film of MgTe2(100) on cubic GaN(100) by r2SCAN+rVV10 with HSE06 band edges → valence band lineup (MgTe2 measured from GaN) 1.93 eV, conduction band lineup (MgTe2 measured from GaN) 0.669 eV
film of CaS(100) on Si(100), coincidence cell 3 by r2SCAN+rVV10 → interface separation energy 0.749 J/m², shortest interfacial contact distance 2.33 Å, interfacial dipole shift -1.93 eV
Zr5Si3/GaAs(100) Schottky junction by r2SCAN with HSE06 band edges (remark: this method failed a lab check: a barrier's change between two contacts on one III–V crystal; this method failed a lab check: a barrier's change between two nitrides or other such compounds on Si or Ge) → n-type Schottky barrier height 0.491 eV, p-type Schottky barrier height 0.734 eV
InGaAs (In fraction 0.8125)/In0.25Al0.75As0.875P0.125 interface (substrate: InP(110)) by HSE06+SOC → conduction band lineup (In0.25Al0.75As0.875P0.125 measured from In0.8125Ga0.1875As) 0.814 eV, valence band lineup (In0.8125Ga0.1875As measured from In0.25Al0.75As0.875P0.125) 0.453 eV, computed energy gap of In0.8125Ga0.1875As 0.460 eV, computed energy gap of In0.25Al0.75As0.875P0.125 1.73 eV
film of RhF3(10-14) on SrO2(001) by r2SCAN+rVV10 → interface separation energy 1.54 J/m², shortest interfacial contact distance 1.94 Å, interfacial dipole shift 3.35 eV
Cr(110)/CaO(001) interface by r2SCAN+rVV10 with HSE06 band edges → n-type Schottky barrier height 2.01 eV
a-Ga0.7Hf0.3O1.65 in contact with 4H-SiC by r²SCAN (remark: a learned potential made the glass) → mass density of the insulator 6.27 g/cm3, gate dielectric optical permittivity ε_opt 3.54
Fm-3m Pt(111) on I4/m Nb5Te4(110) by r2SCAN+rVV10 → interface separation energy 2.42 J/m², shortest interfacial contact distance 2.60 Å, contact potential V_c 1.95 eV
HfTaRe2 in Fm-3m, partner: sapphire(0001), face: (1 1 1) by a learned potential, on a structure that it relaxed and DFT didn't → MLIP work of adhesion to sapphire(0001) (MLIP-relaxed, not DFT-relaxed) 3.05 J/m²
film of SrN2O6(110) on Ge(110), coincidence cell 2 by r2SCAN+rVV10 with HSE06 band edges → valence band lineup (SrN2O6 measured from Ge) -4.72 eV, conduction band lineup (SrN2O6 measured from Ge) 0.395 eV
1L-YOBr/1L-HfNI by r2SCAN+rVV10 → binding energy between the layers 12.5 meV/Å^2, separation between the two sheets 3.69 Å, dipole-induced potential step at the interface -0.00303 eV
film of TeO2(100) on RbHoO2(10-14), coincidence cell 2 by r2SCAN+rVV10 → interface separation energy 1.04 J/m², shortest interfacial contact distance 2.02 Å, interfacial dipole shift 1.26 eV